Computed values

| Compound | Space group | System | Method | Remark | Result | expt. |
|---|---|---|---|---|---|---|
| RuIr3 | Pm-3m | - | r2SCAN meta-GGA | - | lattice constant a 3.828 Å; density 20.07 g/cm3; nearest-neighbor distance averaged over all atoms 2.707 Å; min. internuclear distance 2.707 Å | - |
| L12 PdCu3 | Pm-3m | Ru substituting for Pd, 1 in 8 | r2SCAN meta-GGA | - | lattice constant a 3.670 Å; avg. dopant–NN distance (12 neighbors) 2.578 Å; change in cell volume per atom -0.168 % | - |
| Ir3LaNi2 | P6/mmm | Pd_Ni defect, 1 in every 12 substituted | r2SCAN meta-GGA | - | lattice constant a 5.280 Å; cell length c 4.064 Å; avg. dopant–NN distance (6 neighbors) 2.614 Å; change in cell volume per atom 0.912 % | - |
| ordered TaSe4I0.5Cl0.5 | P1 | - | r2SCAN+D3(BJ) | - | lattice constant a 6.562 Å; lattice parameter b 7.168 Å; cell length c 7.552 Å; density 6.237 g/cm3; nearest-neighbor distance averaged over all atoms 2.547 Å; Ta–neighbour distance averaged over the 8 closest atoms 2.646 Å | - |
| BaGa2Ir | P63/mmc | - | r2SCAN meta-GGA | - | lattice constant a 4.297 Å; cell length c 11.85 Å | - |
| cubic Hf3N4 | I-43d | Cu substituting for Hf, 1 in 12 | r2SCAN meta-GGA | - | lattice constant a 6.710 Å; avg. dopant–NN distance (8 neighbors) 2.358 Å; change in cell volume per atom 0.131 % | - |
| TiAu2 | I4/mmm | Sn substituting for Ti, 20% Sn | r2SCAN meta-GGA | - | lattice constant a 3.484 Å; cell length c 8.600 Å; avg. dopant–NN distance (10 neighbors) 2.915 Å; change in cell volume per atom 3.145 % | - |
| La2MoO6 | I41/acd | Co_Mo defect, 1 in every 4 substituted | r2SCAN meta-GGA | - | lattice constant a 5.808 Å; cell length c 31.83 Å; avg. dopant–NN distance (4 neighbors) 1.684 Å; change in cell volume per atom -0.615 % | - |
| Mg3O8V2 | R-3m | - | HSE06 hybrid DFT | - | lattice constant a 5.997 Å; cell length c 13.70 Å; density 3.534 g/cm3; nearest-neighbor distance averaged over all atoms 1.782 Å; min. internuclear distance 1.683 Å | Mg3O8V2 (orthorhombic, Cmce): density = 3.473 g/cm³ (calculated crystallographic density) |
| Pd5Sc4Zr | P4/mmm | Mg_Sc defect (site 2 of 2), 25% Mg substitution | r2SCAN meta-GGA | - | lattice constant a 3.214 Å; cell length c 17.00 Å; avg. dopant–NN distance (8 neighbors) 2.794 Å; change in cell volume per atom -2.576 % | - |
| Rb4CdCl6 | R-3c | Cs substituting for Rb (8-fold site), 1 in 16 | HSE06 hybrid DFT | - | lattice constant a 12.66 Å; cell length c 15.74 Å; avg. dopant–NN distance (8 neighbors) 3.522 Å; change in cell volume per atom 0.967 % | - |
| MAX-phase CGaMo2 | - | Ge_Ga defect, 1 in every 8 substituted | r2SCAN meta-GGA | - | lattice constant a 3.072 Å; cell length c 12.97 Å; avg. dopant–NN distance (12 neighbors) 2.885 Å; change in cell volume per atom 0.110 % | - |
| Li3YAs2 | P-3m1 | - | HSE06 hybrid DFT | - | lattice constant a 4.214 Å; cell length c 6.764 Å; density 4.144 g/cm3; nearest-neighbor distance averaged over all atoms 2.618 Å; min. internuclear distance 2.529 Å | - |
| Sc2TiSnN | P4/mmm | Fe substituting for Sn, 25% Fe | r2SCAN meta-GGA | doubtful: the cells may differ in a second way, such as a distortion that only some of them made, so their differences needn't come from the stated change | lattice constant a 4.436 Å; cell length c 4.107 Å; avg. dopant–NN distance (12 neighbors) 2.972 Å; change in cell volume per atom -2.884 % | - |
| Ni3PtSi5 | P3m1 | - | r2SCAN meta-GGA | - | lattice constant a 3.744 Å; cell length c 9.892 Å | - |
| ordered Mg0.2Zn0.8O | Immm | Ga_Zn defect (site 1 of 2), 1 in every 20 substituted | r2SCAN meta-GGA | - | lattice constant a 3.023 Å; lattice parameter b 4.261 Å; cell length c 15.11 Å; avg. dopant–NN distance (6 neighbors) 2.029 Å; change in cell volume per atom 0.968 % | - |
| ordered TaW0.5Mo1.5N2 | P4mm | C_N defect (site 2 of 4), 1 in every 16 substituted | r2SCAN meta-GGA | - | lattice constant a 3.016 Å; cell length c 12.60 Å; avg. dopant–NN distance (6 neighbors) 2.175 Å; change in cell volume per atom 0.282 % | - |
| BPtRh2Sc | P2/m | Zn_Pt defect, 1 in every 6 substituted | r2SCAN meta-GGA | - | lattice constant a 4.153 Å; lattice parameter b 4.106 Å; cell length c 4.132 Å; avg. dopant–NN distance (2 neighbors) 2.337 Å; change in cell volume per atom 0.121 % | - |
| Co4Ni | C2/m | - | GGA-PBEsol | - | lattice constant a 8.121 Å; lattice parameter b 2.439 Å; cell length c 6.000 Å; density 9.439 g/cm3; nearest-neighbor distance averaged over all atoms 2.436 Å; β angle of the conventional unit cell 119.3 deg | - |
| H2MnO7P2 | C2/c | Ge_P defect, 1 in every 8 substituted | r2SCAN meta-GGA | - | lattice constant a 7.089 Å; lattice parameter b 7.811 Å; cell length c 9.459 Å; avg. dopant–NN distance (4 neighbors) 1.746 Å; change in cell volume per atom -0.581 % | - |
| CuHf4Ir3 | I4/mmm | Zr_Hf defect, 25% Zr substitution | r2SCAN meta-GGA | - | lattice constant a 4.648 Å; cell length c 12.99 Å; avg. dopant–NN distance (14 neighbors) 3.034 Å; change in cell volume per atom 0.710 % | - |
| CoNi4 | R-3m | - | r2SCAN meta-GGA | - | lattice constant a 2.456 Å; cell length c 30.30 Å; density 9.245 g/cm3; nearest-neighbor distance averaged over all atoms 2.456 Å; min. internuclear distance 2.456 Å | - |
| MnNi7Pd3Pt | Pmm2 | - | GGA-PBEsol | - | lattice constant a 3.667 Å; lattice parameter b 3.681 Å; cell length c 10.79 Å; density 11.17 g/cm3; nearest-neighbor distance averaged over all atoms 2.544 Å; Mn–neighbour distance averaged over the 12 closest atoms 2.605 Å | - |
| C54 Al2Ru | - | Ti_Ru defect, 1 in every 8 substituted | r2SCAN meta-GGA | - | lattice constant a 4.749 Å; lattice parameter b 8.047 Å; cell length c 8.841 Å; avg. dopant–NN distance (10 neighbors) 2.710 Å; change in cell volume per atom 2.424 % | - |
| tetradymite-type Bi2SeTe2 | R-3m | Cd_Bi defect, 1 in every 14 substituted | r2SCAN+D3(BJ) | - | lattice constant a 4.280 Å; cell length c 30.78 Å; avg. dopant–NN distance (6 neighbors) 2.976 Å; change in cell volume per atom -1.720 % | - |
| Bi2Cs2Pd | C2/c | - | r2SCAN meta-GGA | - | lattice constant a 7.778 Å; lattice parameter b 15.28 Å; cell length c 7.030 Å | - |
| RuV11 | C2/m | Hf_V defect (site 3 of 5), 1 in every 22 substituted | GGA-PBEsol | - | lattice constant a 7.321 Å; lattice parameter b 12.64 Å; cell length c 4.220 Å; avg. dopant–NN distance (8 neighbors) 2.684 Å; change in cell volume per atom 2.534 % | - |
| Mo2Nb | I4/mmm | - | r2SCAN meta-GGA | - | lattice constant a 3.192 Å; cell length c 9.621 Å; density 9.646 g/cm3; nearest-neighbor distance averaged over all atoms 2.748 Å; min. internuclear distance 2.727 Å | - |
| MgO | - | Pb_Mg defect, 1 in every 27 substituted | HSE06 hybrid DFT | - | lattice constant a 4.258 Å; avg. dopant–NN distance (6 neighbors) 2.336 Å; change in cell volume per atom 4.085 % | - |
| Mg2Zn2STe3 | Pm | I substituting for S, 1 in 4 | r2SCAN meta-GGA | - | lattice constant a 7.060 Å; lattice parameter b 4.366 Å; cell length c 7.639 Å; avg. dopant–NN distance (4 neighbors) 2.957 Å; change in cell volume per atom 3.538 % | - |
| MgRh5Y4 | P4/mmm | - | r2SCAN meta-GGA | - | lattice constant a 3.380 Å; cell length c 16.55 Å | - |
| Ti3Cr3CN5 | P3m1 | - | r2SCAN meta-GGA | not the ground state | lattice constant a 2.988 Å; cell length c 14.53 Å | - |